DFT results

- monoclinic La$_{3}$Co$_{7}$B$_{2}$ (space group C2/m): DFT-r2SCAN lanthanum 5d density of states at the Fermi energy per eV per lanthanum atom 0.36, lanthanum 4f density of states at the Fermi energy per eV per lanthanum atom 0.069, cobalt 3d density of states at the Fermi energy per eV per cobalt atom 0.63, boron 2p density of states at the Fermi energy per eV per boron atom 0.15
- CsThSe2Cl (space group P21/m): r2SCAN+rVV10 electron effective mass 1.00 m_0
- Rb4As3 (space group Cmcm): r2SCAN+rVV10 hole effective mass along the c axis 1.3 m_0, hole effective mass along b 5.3 m_0, hole mass along the a-axis 9.5 m_0
- tetragonal ordered Pd$_{3}$Ga$_{0.75}$Al$_{0.25}$ (space group P4/mmm): DFT-r2SCAN Al 3p electron count per atom (filled states) 1.9, centroid of the occupied Al 3p PDOS (E$_{F}$ = 0) -3.91 eV
- rhombohedral RbBr$_{2}$Cl (space group R3m): r2SCAN+rVV10 magnitude of the Cl quadrupole coupling constant 46.1 MHz, highest nuclear quadrupole resonance frequency of chlorine 23.1 MHz
- Sr2RhPd3In4 (space group P-4m2): DFT-r2SCAN width of the hyperbolic frequency range 0.00 eV, mean imaginary part of the interband dielectric function from 800 to 2500 nm 44
- trigonal AcGeMoO$_{6}$ (space group P312): r2SCAN+U electron DOS mass m$_{de}$ 11 m_0, effective density of states at the conduction band edge at 300 K 9.1e+20 cm⁻³, energy of the next same-spin conduction band above the lowest conduction band 0.04 eV, hole effective mass 4.0 m_0, valence-band density-of-states effective mass 4.2 m_0, effective density of states for holes at T = 300 K 2.2e+20 cm⁻³
- Sc2Ga2Al3 (space group C2/m): DFT-r2SCAN mean Bader charge on scandium atoms 1.44 e, mean Bader charge on gallium atoms -1.73 e, mean Bader charge on aluminum atoms 0.19 e
- monoclinic SrMoON$_{2}$ (space group P2$_{1}$/c): DFT-r2SCAN E$_{form}$ -1.5 eV/atom
- tetragonal La$_{3}$YRu$_{8}$P$_{8}$ (space group P4/mmm): DFT-r2SCAN reflectance at 450 nm 46 %, reflectance at 550 nm 43 %, reflectance at 633 nm 42 %, reflectance at 650 nm 42 %
- orthorhombic NbFeB$_{4}$ (space group Pbam): DFT-r2SCAN maximum ρλ over the transport axes 23.3 ×10⁻¹⁶ Ω m²
- monoclinic Ag$_{2}$ZrF$_{6}$ (space group P2$_{1}$/c): DFT-r2SCAN bandgap pressure coefficient α$_{P}$ 18.6 meV/GPa, computed band gap volume deformation potential -0.29 eV, computed volume deformation potential of the minimum direct band gap 0.02 eV, bulk modulus of elasticity 15.5 GPa
- trigonal EuAl$_{2}$Ge$_{2}$ (space group P-3m1): DFT-r2SCAN density of electronic states at ε$_{F}$ 0.27 per eV per atom
- monoclinic KBC$_{3}$F$_{5}$ (space group P2$_{1}$/c): DFT-r2SCAN computed band gap 4.3 eV
- Rb2TlPuSe4 (space group P2/m): r2SCAN+rVV10 maximum ρλ over the transport axes 748 ×10⁻¹⁶ Ω m², degree of transport spin polarisation -32 %
- orthorhombic BaEr$_{2}$S$_{4}$ (space group Pnma): DFT-r2SCAN electron DOS mass m$_{de}$ 0.56 m_0, effective density of states at the conduction band edge at 300 K 1e+19 cm⁻³, energy separation between the two lowest conduction bands 0.31 eV, hole effective mass 0.99 m_0, valence-band density-of-states effective mass 1.4 m_0, effective density of states for holes at T = 300 K 4.2e+19 cm⁻³